r2SCAN and r2SCAN+rVV10 run on ZnCdSe2 in P3m1, No. 156 finished: high-frequency dielectric constant = 6.40, ionic dielectric constant = 3.15, n = 2.53, optical birefringence = 0.046, sub-bandgap reflectance = 0.188, electronic contribution to the polarizability = 15.5 Å³ per formula unit
HSE06 run on tetragonal Rb2TeI6 finished: high-frequency dielectric constant = 5.16, n = 2.27, optical birefringence = 0.085, sub-bandgap reflectance = 0.151, electronic contribution to the polarizability = 53.2 Å³ per formula unit
r²SCAN run on La3AsO3 in C2/m, No. 12 finished: high-frequency dielectric constant = 6.97, ionic dielectric constant = 21.0, n = 2.64, optical birefringence = 0.421, sub-bandgap reflectance = 0.203, electronic contribution to the polarizability = 23.5 Å³ per formula unit
HSE06 run on monticellite (MgCaSiO4) in Pnma, No. 62 finished: high-frequency dielectric constant = 2.67, n = 1.63, optical birefringence = 0.004, sub-bandgap reflectance = 0.058, electronic contribution to the polarizability = 7.26 Å³ per formula unit; vs measured: refractive index 1.649 (monticellite (olivine type), at 589 nm), size of the birefringence 0.011 (monticellite, may contain up to 10% forsterite in solid solution)
r2SCAN+U and PBEsol+U run on hexagonal FeTmO3 in P6_3cm, No. 185 finished: high-frequency dielectric constant = 5.81, ionic dielectric constant = 9.68, n = 2.41, optical birefringence = 0.007, sub-bandgap reflectance = 0.171, electronic contribution to the polarizability = 8.87 Å³ per formula unit
HSE06 run on SnIn2SrO6 in R-3, No. 148 finished: high-frequency dielectric constant = 3.28, n = 1.81, optical birefringence = 0.212, sub-bandgap reflectance = 0.083, electronic contribution to the polarizability = 16.0 Å³ per formula unit
HSE06 run on half-Heusler HfPdSn in F-43m finished: high-frequency dielectric constant = 16.5, n = 4.06, optical birefringence = 0.000, sub-bandgap reflectance = 0.366, electronic contribution to the polarizability = 12.6 Å³ per formula unit
HSE06 run on BaZnZr2N4 in Cmcm finished: high-frequency dielectric constant = 7.75, n = 2.78, optical birefringence = 0.165, sub-bandgap reflectance = 0.222, electronic contribution to the polarizability = 18.4 Å³ per formula unit
HSE06 run on SnRhMnO6 in P4_2nm, No. 102 finished: high-frequency dielectric constant = 7.42, n = 2.72, optical birefringence = 0.099, sub-bandgap reflectance = 0.214, electronic contribution to the polarizability = 15.6 Å³ per formula unit
HSE06 run on Gd3NbO7 in C2221 finished: high-frequency dielectric constant = 4.25, n = 2.06, optical birefringence = 0.044, sub-bandgap reflectance = 0.120, electronic contribution to the polarizability = 18.8 Å³ per formula unit
HSE06 run on C10H24BrN2NaO5 in C2, No. 5 finished: high-frequency dielectric constant = 2.45, n = 1.57, optical birefringence = 0.041, sub-bandgap reflectance = 0.049, electronic contribution to the polarizability = 28.1 Å³ per formula unit
HSE06 run on TlBS3 in P2_1/c, No. 14 finished: high-frequency dielectric constant = 5.51, n = 2.35, optical birefringence = 0.154, sub-bandgap reflectance = 0.162, electronic contribution to the polarizability = 15.8 Å³ per formula unit
HSE06 run on MnB2F8 in Pnma, No. 62 finished: high-frequency dielectric constant = 1.91, n = 1.38, optical birefringence = 0.002, sub-bandgap reflectance = 0.026, electronic contribution to the polarizability = 7.02 Å³ per formula unit
HSE06 run on Zr8Sc2O19 in P-4m2, No. 115 finished: high-frequency dielectric constant = 4.65, n = 2.16, optical birefringence = 0.082, sub-bandgap reflectance = 0.134, electronic contribution to the polarizability = 43.2 Å³ per formula unit
r2SCAN+U+rVV10 and HSE06 run on NH4VO(PO4)·H2O in P2_1, No. 4 finished: high-frequency dielectric constant = 2.71, ionic dielectric constant = 3.35, n = 1.65, optical birefringence = 0.099, sub-bandgap reflectance = 0.060, electronic contribution to the polarizability = 11.7 Å³ per formula unit
r2SCAN and r2SCAN+rVV10 run on PtB2S4O16 in P-1, No. 2 finished: high-frequency dielectric constant = 2.65, ionic dielectric constant = 1.69, n = 1.63, optical birefringence = 0.155, sub-bandgap reflectance = 0.057, electronic contribution to the polarizability = 24.0 Å³ per formula unit